DFT results

P4/mmm FePd(100) on F-43m ZnS(110) | r²SCAN+rVV10 (remark: this method failed a lab check: work of separation) | work of separation 1.58 J/m²
Cu₃TaSe₄(100) [P4̄3m] on LaAlO₃(100) [Pm3̄m] | r²SCAN+rVV10 with HSE06 band edges | valence offset (film less substrate) 1.25 eV | conduction offset (film less substrate) -1.22 eV
Li₂S(111) [Fm3̄m]/Si(111) [Fd3̄m] interface | r²SCAN+rVV10 | shortest distance across 2.94 Å
NiPt on amorphous SiO2 | DFT (r2SCAN) (remark: a learned potential made the glass) | effective work function 4.74 eV | work function of the parted electrode 4.97 eV | unrelaxed work of separation 0.541 J/m²
F-43m AlAs(110) on I-42m Cu2CdSnS4(103), fit 3 | r²SCAN+rVV10 | work of separation 0.956 J/m² | shortest distance across 2.27 Å | interface dipole 0.377 eV
Nb₄N₅(100) [I4/m]/InN(0001)A [P6₃mc] interface | r²SCAN+rVV10 (remark: this method failed a lab check: work of separation) | work of separation 2.70 J/m²
WS₂(0001) [P6₃/mmc] on WSe₂(0001) [P6₃/mmc], coincidence cell 2 | r²SCAN+rVV10 with HSE06 band edges | valence offset (film less substrate) -0.509 eV | conduction offset (film less substrate) -0.420 eV
Ta(110) on Ti-ended Ti3AlC2(0001) (312 MAX structure) | r²SCAN+rVV10 | work of separation 4.67 J/m² | work of adhesion (at most twice the metal's surface energy) 4.67 J/m² | contact angle 50.6 degrees | spacing 2.54 Å
ZnSe(110) [F4̄3m]/LaCrO₃(100) [Pnma] interface | r²SCAN+rVV10 | work of separation 1.26 J/m² | shortest distance across 1.99 Å | interface dipole 1.24 eV
PtSeTe on MoTeS | r²SCAN+rVV10 with HSE06 band edges (remark: unreliable, as it has next to no gap) | electron barrier from the lower sheet into the upper 0.846 eV
Y5Tl2Al2 [Cmce] | DFT (r2SCAN) | net moment 0.0 μB/atom
NaI(110) [Fm3̄m] on CuInSe₂(101) [I4̄2d] | r²SCAN+rVV10 with HSE06 band edges | valence offset (film less substrate) -1.50 eV | conduction offset (film less substrate) 2.23 eV
MnFeGa [Pnma], (100) surface | DFT (r2SCAN) | work function 4.1 eV
Ta₃AlC₂ MAX phase | DFT (r2SCAN) | shear modulus 170 GPa | Young's modulus 412 GPa
Ga₂Se₃(010) [Cc] on SrTiO₃(110) [Pm3̄m] | r²SCAN+rVV10 with HSE06 band edges | valence offset (film less substrate) 2.38 eV | conduction offset (film less substrate) 1.10 eV
SiC(110) [F4̄3m]/La₂Si₂O₇(011) [P2₁/c] interface, coincidence cell 2 | r²SCAN+rVV10 | work of separation 1.34 J/m² | shortest distance across 1.71 Å | interface dipole 3.62 eV
P63/mmc Ru(0001) on Pm-3n Mo3Ge(111) | r²SCAN+rVV10 | work of separation 4.97 J/m² | shortest distance across 2.53 Å | contact potential 1.19 eV
film of NiB(010) [Cmcm] on MgF₂(100) [P4₂/mnm] | r²SCAN+rVV10 with HSE06 band edges (remark: this method failed a lab check: a barrier's change between two metals on one substrate) | electron barrier 2.92 eV | hole barrier 6.71 eV
vertical In2Se3-oct/WTe₂ heterostructure of monolayers | r²SCAN+rVV10 with HSE06 band edges (remark: unreliable, as it has next to no gap; this method failed a lab check: barrier for holes) | hole barrier from the lower sheet into the upper 1.42 eV
Ia-3 Pr2O3(110) on Fd-3m ZnGa2O4(110) | r²SCAN+rVV10 with HSE06 band edges (remark: 4f levels left out) | valence offset (film less substrate) 0.773 eV | conduction offset (film less substrate) 1.40 eV
Ti₅Si₄(101) [P4₁2₁2]/PtIn₂(110) [Fm3̄m] interface | r²SCAN+rVV10 | work of separation 2.53 J/m² | shortest distance across 2.41 Å | contact potential -0.00824 eV
MoP(101̄0) [P6̄m2]/Mo(100) [Im3̄m] interface | r²SCAN+rVV10 | work of separation 5.43 J/m² | shortest distance across 2.42 Å | contact potential 1.51 eV
La₂Sn₂O₇ (lanthanum stannate) [P2₁/c] | DFT (r2SCAN) | net moment 0.0 μB/atom
zircon-structured ScPO₄(100) covered by Pd(001) | r²SCAN+rVV10 (remark: this method failed a lab check: a work of adhesion's change between two substrates) | work of separation 0.830 J/m² | work of adhesion (at most twice the metal's surface energy) 0.832 J/m² | contact angle 127 degrees
CrN(100) [Fm3̄m] on KYS₂(101̄4) [R3̄m] | r²SCAN+rVV10 with HSE06 band edges | valence offset (film less substrate) 0.995 eV | conduction offset (film less substrate) -0.639 eV
P63mc InN(10-10) on Pnma LaInO3(110) | r²SCAN+rVV10 | work of separation 1.81 J/m² | shortest distance across 2.08 Å | interface dipole 0.473 eV
NbB(010) [Cmcm]/Ge₃N₄(101̄0) [P31c] interface | r²SCAN+rVV10 | shortest distance across 2.04 Å | interface dipole -0.00688 eV
vertical MgI₂/GeS heterostructure of monolayers | r²SCAN+rVV10 with HSE06 band edges (remark: this method failed a lab check: barrier for holes) | hole barrier from the lower sheet into the upper 1.31 eV
LaSeF(101̄0) [P6₃/mmc]/Ga₂AsP(100) [P4̄m2] [zincblende (110)] interface | r²SCAN+rVV10 | work of separation 0.562 J/m² | shortest distance across 1.91 Å | interface dipole -0.626 eV
monolayer HfSe2 on Cd(0001) | r²SCAN+rVV10 with HSE06 band edges (remark: this method failed a lab check: a barrier's change between two contacts, against spectra) | electron barrier 0.199 eV | hole barrier 0.938 eV
LaYO₃(100) [Pnma] on CuInSe₂(110) [I4̄2d] | r²SCAN+rVV10 with HSE06 band edges | valence offset (film less substrate) -1.98 eV | conduction offset (film less substrate) 3.63 eV
Mn₄Fe₃Al [Immm] | DFT (r2SCAN) | shear modulus 71 GPa | Young's modulus 175 GPa